Calculated properties

* Cu2CdGeTe4 (Ama2): PBEsol density of states within about 0.4 eV of the Fermi level 0.397 states/eV per atom, energy relative to the I-42m order 51.80 meV/atom
* Mg3Cd2Zn3O8 (Cm), at 3 GPa: WC hole mass (harmonic mean over directions) 0.805 m_e
* NiP2U (P4/nmm): BEEF-vdW magnetic moment 0.37 μB/atom
* CoNiP (P4/nmm), +1.5% biaxial strain in the (100) plane: PBEsol calculated band gap 0.00 eV